Calculated properties

c-silicon, substitutional N, net spin moment: 0 μB for charge +1, 1 μB for charge 0 | HISS (remark: the carrier changes its orbital on the way; other motions may carry the capture; one vibration describes it poorly; such barriers missed their lab check, and real ones can be far lower) | Marcus hole-capture barrier, q = 0: 0.00 eV
monoclinic gallia, substitutional As impurity at the O site, O site, CN = 3 (Ga), d_avg = 1.91 Å, M = 1 μB (q = 0), 0 μB (q = -1) | DD-r2SCAN (remark: one charge is never the lowest (negative U); the host also self-traps holes; such barriers missed their lab check, and real ones can be far lower) | Marcus hole-capture barrier, q = -1: 1.40 eV
alpha-quartz silicon dioxide, oxygen–silicon divacancy, net magnetization 0 μB (q = +2), 1 μB (q = +1), metastable geometry for q = +2 | r2SCAN meta-GGA (remark: a lower electronic state was found; it has rearranged away from the named sites; one charge is never the lowest (negative U); an unsure charge correction; the carrier changes its orbital on the way; one vibration describes it poorly; less sure for a partly filled level; one charge would lose its carrier to a band; from an extrapolated curve; such barriers missed their lab check, and real ones can be far lower) | Marcus hole-capture barrier, q = +1: 1.05 eV
hexagonal gallium(III) nitride, substitutional Sn impurity at the Ga site next to a Ga monovacancy, net spin moment: 2 μB for charge 0, 1 μB for charge -1 | HISS (remark: such barriers missed their lab check, and real ones can be far lower) | Marcus electron-capture barrier, q = 0: 0.64 eV | Marcus hole-capture barrier, q = -1: 0.54 eV